Within DFT-r2SCAN, FeRuIrGa (F-43m) is found to have a plasma frequency of 4.92 eV, a rms Fermi velocity of 5.98 ×10⁵ m/s, a resistivity times mean free path of 12.9 ×10⁻¹⁶ Ω m² and a spin polarisation of current of 70 %.
Within r2SCAN+rVV10, Na3Ce2NpTe6 (C2/m) is found to have a calculated band gap of 0.8 eV.
AgMgRuF6 (P-31c) was studied in DFT-r2SCAN, where its volume equals 14 Å³/atom.
Within DFT-r2SCAN, Y4AgSe2S (P2/m) is found to have a resistivity times mean free path along worst axis of 25.7 ×10⁻¹⁶ Ω m².
MnAl2Te4 (Fd-3m) was studied in r2SCAN+rVV10, where its sizes of spin moments (with spin-orbit coupling, Mn) equals 4.30 μB.
Within DFT-r2SCAN, Nd2GeO5 (P21/c) is found to have an electron density of states mass of 0.47 m_e, an effective density of conduction states at 300 K of 8e+18 per cm³, a distance to the next conduction band of 0.37 eV, a hole mass of 6.6 m_e, a hole density of states mass of 6.1 m_e and an effective density of valence states at 300 K of 3.8e+20 per cm³.
TlSi3BO8 (P-1) was studied in DFT-HSE06, where its calculated band gap equals 5.7 eV.
Within r2SCAN shifted to the HSE06 gap, NaLiOsCl6 (P-31c) is found to have a refractive index at 589 nm (across c) of 2.11 and a refractive index at 589 nm (along c) of 2.00.
YNi4Au8 (I4/mmm) was studied in DFT-r2SCAN, where its mean Bader basin volume (Y) equals 14.4 Å³, its mean Bader basin volume (Ni) equals 11.1 Å³ and its mean Bader basin volume (Au) equals 19.0 Å³.
CaMg2Cu4 (I4/mmm) was studied in DFT-r2SCAN, where its formation energy equals -0.1 eV/atom.
Ni3Rh2Pt4 (C2/m) was studied in r2SCAN + spin-orbit coupling, where its magnetic anisotropy constant equals 2.57 MJ/m³, its magnetic anisotropy energy equals 0.39 meV per magnetic atom, its magnetic anisotropy field equals 11 T, its magnetic hardness parameter equals 3.20, its bound on the energy product equals 63 kJ/m³ and its spin magnetisation equals 0.56 T.
Rb2CeYS4 (P2/m) was studied in DFT-HSE06, where its calculated least direct gap equals 2.87 eV.
Within DFT-r2SCAN, PdAgAl2 (P4/mmm) is found to have a field gradient Vzz (Al) of 0.20 ×10²¹ V/m², a field gradient's asymmetry (Al) of 0.00, a quadrupole coupling size (Al) of 0.695 MHz and a highest NQR line (Al) of 0.208 MHz.
Within DFT-r2SCAN, Zr5CuZn4 (P4/mmm) is found to have a plasma frequency of 2.56 eV, a rms Fermi velocity of 2.61 ×10⁵ m/s, a resistivity times mean free path of 21.6 ×10⁻¹⁶ Ω m², a lowest plasma frequency of 2.11 eV, a highest plasma frequency of 2.76 eV and a resistivity times mean free path along best axis of 18.2 ×10⁻¹⁶ Ω m².
CsAgGeF6 (P312) was studied in DFT-r2SCAN, where its mean Bader charge (Cs) equals 0.96 e, its mean Bader charge (Ag) equals 0.80 e, its mean Bader charge (Ge) equals 2.79 e and its mean Bader charge (F) equals -0.76 e.
Within r2SCAN+rVV10, AuGe2S2 (C2/m) is found to have a nearest neighbours (Ge–S) of 2.24 Å and a nearest neighbours (Au–Ge) of 2.49 Å.
Within r2SCAN+rVV10, C6H8N6 (C2/c) is found to have a distance to the next valence band of 0.00 eV.
Sr2ZnSn3 (P63/mmc) was studied in DFT-r2SCAN, where its reflectance (450 nm) equals 55 %, its reflectance (550 nm) equals 54 %, its reflectance (633 nm) equals 55 % and its reflectance (650 nm) equals 55 %.
Pb3IrO7 (Cmcm) was studied in r2SCAN shifted to the HSE06 gap, where its calculated onset above band gap equals 0.04 eV, its onset of direct absorption at 10 per μm equals 1.00 eV, its direct absorption at 589 nm equals 44 per μm and its efficiency of an ideal solar cell 0.5 μm thick by direct absorption equals 23.1 %.
Within r2SCAN+rVV10, Cs4KH3F2 (Immm) is found to have a field gradient Vzz (K) of -2.17 ×10²¹ V/m², a field gradient's asymmetry (K) of 0.31, a quadrupole coupling size (K) of 3.17 MHz, a highest NQR line (K) of 1.61 MHz, a field gradient Vzz (F) of 0.54 ×10²¹ V/m² and a field gradient's asymmetry (F) of 0.45.
Within r2SCAN+rVV10, Sr5As2OS (P4/mmm) is found to have an electron effective mass of 0.35 m_e.
Within DFT-r2SCAN, Sr3Cu2Fe2O5S2 (I4/mmm) is found to have a field gradient Vzz (S) of 1.39 ×10²¹ V/m², a field gradient's asymmetry (S) of 0.00, a quadrupole coupling size (S) of 2.34 MHz and a highest NQR line (S) of 1.17 MHz.
Within DFT-r2SCAN, LiMg2Ag (Fm-3m) is found to have a mean Bader charge (Li) of 0.83 e, a mean Bader charge (Mg) of 1.31 e and a mean Bader charge (Ag) of -3.46 e.
Within DFT-r2SCAN, BaMg2AgIn (I4mm) is found to have a formation energy of -0.3 eV/atom.